Crystal; Symmetry; Method; Remark; E_f [eV/atom]; experiment
YAlSi; I41md; vdW-DF-cx; -; -0.7; -
rhombohedral Cd2Hg2STe3; No. 160; MACE-MPA-0 (machine-learned potential); -; -0.3; -
Ag2TiCrS4; P2/m; MACE-MPA-0 (machine-learned potential); -; -0.7; -
rhombohedral KPO3 (potassium metaphosphate); No. 160; r2SCAN; -; -2.2; KPO3 (monoclinic, P21/c): formation enthalpy = -1246 kJ/mol
Mg2HfZrN4; P2/m; MS-PBEl; -; -1.4; -
fluorite-type LuH2; Fm-3m; PBEsol; -; -0.7; formation enthalpy = -49.5 kcal/mol (from dissociation pressures)
orthorhombic Ga5PBi3Sb; No. 44; PBEsol; -; 0.0; -
monoclinic TiSnTe6 (titanium tin telluride); No. 6; OFR2; doubtful: it includes the strain energy of another functional's geometry; -0.2; -
hexagonal AgCuNi2O4 (silver copper nickel oxide); No. 187; SCAN+rVV10; doubtful: it includes the strain energy of another functional's geometry; -1.0; -
MgPd5Te; P4/mmm; optB86b-vdW; -; -0.4; -
rhombohedral In3Ga5As8 (indium gallium arsenide); No. 160; PBEsol; -; -0.2; -
phi-AgIn2; I4/mcm; HSE06; doubtful: it includes the strain energy of another functional's geometry; 0.0; -
trigonal Ba-Ca-Au-Zn compound BaCaAu2Zn2; No. 164; r2SCAN+SOC; -; -0.6; -
tetragonal Sr-Mg-Pt-Pb compound SrMg2PtPb; No. 107; r2SCAN+SOC; -; -0.6; -
Ge3H12GaN; R3m; rVV10; -; 0.1; -
orthorhombic Ga5N2As3; No. 44; HSE06; -; -0.3; -